Computed values

## Ga3AlN2As2 (Cmm2)
GGA-PBE results
near-Fermi-level density of states (DOS, window half-width ≈ 0.2 eV): 0.123 states/eV per atom